First-principles data

[B2GP-PLYP-D3(BJ)//ωB97X-D3(BJ)] GeCl + O⁺ + 2e⁻ channel in the electron ionization of gas-phase GeOCl (remark: not checked against measurements): thermochemical threshold energy at 0 K = 17.51 eV
[B2GP-PLYP-D3(BJ)//ωB97X-D3(BJ)] gas-phase dissociative ionization e⁻ + MoO2(OMe)2 → MoO2(OMe) + OCH3⁺ (rearranged) + 2 e⁻ (remark: not checked against measurements): thermochemical threshold energy at 0 K = 11.46 eV
[ωB97M-V//ωB97X-D3(BJ)] the gas-phase dissociative ionization e⁻ + Ni(CO)2(NH3) → Ni(CO)2 + NH3⁺ + 2 e⁻ (remark: not checked against measurements): thermochemical threshold energy at 0 K = 11.00 eV
[B2GP-PLYP-D3(BJ)//ωB97X-D3(BJ)] gas-phase dissociative ionization e⁻ + Ti(OtBu)3 → Ti(OtBu)2 + OtBu⁺ (rearranged) + 2 e⁻ (remark: not checked against measurements): thermochemical threshold energy at 0 K = 10.65 eV
[ωB97M-V//ωB97X-D3(BJ)] dissociative ionization of gaseous C6F14 by electron impact to give rearranged CF3CFCF2CF2CF2CF3⁺, neutral F and 2 outgoing electrons, parent molecule: perfluorohexane: thermochemical threshold energy at 0 K = 14.22 eV
[ωB97M-V//ωB97X-D3(BJ)] the gas-phase dissociative ionization e⁻ + GeMeCl3 → GeMeCl2 + Cl⁺ + 2 e⁻ (remark: not checked against measurements): thermochemical threshold energy at 0 K = 17.00 eV
[B2GP-PLYP-D3(BJ)//ωB97X-D3(BJ)] the gas-phase dissociative electron attachment e⁻ + Ir(CO)(PF3) → Ir(CO)⁻ + PF3 (remark: not checked against measurements; includes a large, rough spin-orbit shift): thermochemical threshold energy at 0 K = 0.45 eV
[B2GP-PLYP-D3(BJ)//ωB97X-D3(BJ)] gas-phase dissociative electron attachment e⁻ + Ir(Me-amd)(C2H4) → Ir(Me-amd)⁻ (rearranged) + C2H4, Me-amd: N,N'-dimethylacetamidinato (remark: not checked against measurements; includes a large, rough spin-orbit shift; spin-contaminated): thermochemical threshold energy at 0 K = 2.05 eV
[r2SCAN-D4//ωB97X-D3(BJ)] gas-phase dissociative electron attachment e⁻ + AlH2(OEt) → AlH2 + OEt⁻ (remark: not checked against measurements): thermochemical threshold energy at 0 K = 3.13 eV
[PBE0-D3(BJ)//ωB97X-D3(BJ)] the gas-phase dissociative electron attachment e⁻ + ZrCp(NMe2)2 → ZrCp(NMe2) + NMe2⁻ (remark: not checked against measurements): thermochemical threshold energy at 0 K = 3.28 eV
[B2GP-PLYP-D3(BJ)//ωB97X-D3(BJ)] the gas-phase dissociative ionization e⁻ + HNiPr2 → NiPr2⁺ (rearranged) + H + 2 e⁻, parent molecule: diisopropylamine (remark: this method's mean absolute error is over its lab check's limit): thermochemical threshold energy at 0 K = 8.95 eV
[PBE0-D3(BJ)//ωB97X-D3(BJ)] gas-phase ion-pair formation e⁻ + Rh(C5Me5)(CO) → Rh(CO)⁻ + C5Me5⁺ + e⁻ (remark: not checked against measurements; a ground state's spin is unsure): thermochemical threshold energy at 0 K = 8.36 eV
[B2GP-PLYP-D3(BJ)//ωB97X-D3(BJ)] gas-phase dissociative electron attachment e⁻ + GeMe3(iPr) → GeMe3 + iPr⁻ (remark: not checked against measurements): thermochemical threshold energy at 0 K = 3.49 eV
[r2SCAN-D4//ωB97X-D3(BJ)] dissociative ionization of gas-phase IrHF2 by electron impact to give IrF2⁺ + H + 2e⁻ (remark: not checked against measurements): thermochemical threshold energy at 0 K = 13.26 eV
[B2GP-PLYP-D3(BJ)//ωB97X-D3(BJ)] gas-phase ion-pair formation e⁻ + InH2(NMe2) → InH(NMe2)⁺ + H⁻ + e⁻ (remark: not checked against measurements): thermochemical threshold energy at 0 K = 8.88 eV
[PBE0-D3(BJ)//ωB97X-D3(BJ)] production of OH⁻ plus BO by dissociative attachment of a free electron to vapor-phase BO(OH) (remark: not checked against measurements): thermochemical threshold energy at 0 K = 4.47 eV
[B2GP-PLYP-D3(BJ)//ωB97X-D3(BJ)] gas-phase dissociative electron attachment e⁻ + PMe2(SMe) → PMe(SMe) + CH3⁻ (remark: not checked against measurements): thermochemical threshold energy at 0 K = 2.84 eV
[PBE0-D3(BJ)//ωB97X-D3(BJ)] the gas-phase dissociative ionization e⁻ + AsHMe2 → AsMe2⁺ + H + 2 e⁻ (remark: not checked against measurements): thermochemical threshold energy at 0 K = 10.81 eV
[CCSD(T)//ωB97X-D3(BJ)] gas-phase dissociative electron attachment e⁻ + RuMeCl → RuCl + CH3⁻ (remark: not checked against measurements; a ground state's spin is unsure): thermochemical threshold energy at 0 K = 2.29 eV
[CCSD(T)//ωB97X-D3(BJ)] gas-phase dissociative ionization e⁻ + HfI(NMe2) → Hf(NMe2) + I⁺ + 2 e⁻ (remark: not checked against measurements; includes a large, rough spin-orbit shift): thermochemical threshold energy at 0 K = 13.94 eV
[B2GP-PLYP-D3(BJ)//ωB97X-D3(BJ)] dissociative electron attachment to gas-phase MoO2ClBr yielding Br⁻ and MoO2Cl (remark: not checked against measurements): thermochemical threshold energy at 0 K = 0.57 eV
[PBE0-D3(BJ)//ωB97X-D3(BJ)] gas-phase dissociative electron attachment e⁻ + GaHMe2 → GaHMe + CH3⁻ (remark: not checked against measurements): thermochemical threshold energy at 0 K = 3.21 eV
[PBE0-D3(BJ)//ωB97X-D3(BJ)] gas-phase dissociative electron attachment e⁻ + PtMe2 → PtMe⁻ + CH3 (remark: not checked against measurements): thermochemical threshold energy at 0 K = 1.28 eV
[PBE0-D3(BJ)//ωB97X-D3(BJ)] gas-phase ion-pair formation e⁻ + GeCl3(OMe) → GeCl2(OMe)⁺ + Cl⁻ + e⁻ (remark: not checked against measurements): thermochemical threshold energy at 0 K = 8.35 eV
[CCSD(T)//ωB97X-D3(BJ)] gas-phase ion-pair formation e⁻ + HfCl2(OMe) → HfCl(OMe)⁺ + Cl⁻ + e⁻ (remark: not checked against measurements): thermochemical threshold energy at 0 K = 8.46 eV
[ωB97M-V//ωB97X-D3(BJ)] gas-phase dissociative electron attachment e⁻ + Ru(EtCp)Et(CO) → RuEt(CO) + EtCp⁻ (remark: not checked against measurements): thermochemical threshold energy at 0 K = 2.45 eV
[r2SCAN-D4//ωB97X-D3(BJ)] gas-phase ion-pair formation e⁻ + InMe(OSiH3) → In(OSiH3)⁺ + CH3⁻ + e⁻ (remark: not checked against measurements): thermochemical threshold energy at 0 K = 9.75 eV
[PBE0-D3(BJ)//ωB97X-D3(BJ)] H⁻ + RuH(PF3)4⁺ ion-pair channel of gas-phase RuH2(PF3)4 under electron impact (remark: not checked against measurements): thermochemical threshold energy at 0 K = 9.78 eV
[r2SCAN-D4//ωB97X-D3(BJ)] dissociative electron attachment to gas-phase Nb(O)H3 yielding Nb(O)H2⁻ + H (remark: not checked against measurements): thermochemical threshold energy at 0 K = 1.43 eV
[ωB97M-V//ωB97X-D3(BJ)] gas-phase ion-pair formation e⁻ + RhMe(CO)4 → RhMe(CO)3⁻ + CO⁺ + e⁻ (remark: not checked against measurements): thermochemical threshold energy at 0 K = 13.82 eV
[ωB97M-V//ωB97X-D3(BJ)] gas-phase ion-pair formation e⁻ + GeH3(NEt2) → GeH2(NEt2)⁺ + H⁻ + e⁻ (remark: not checked against measurements): thermochemical threshold energy at 0 K = 8.86 eV
[PBE0-D3(BJ)//ωB97X-D3(BJ)] gas-phase dissociative ionization e⁻ + NMe2 → MeN=CH2 + H⁺ + 2 e⁻, parent molecule: dimethylaminyl radical (remark: not checked against measurements): thermochemical threshold energy at 0 K = 15.20 eV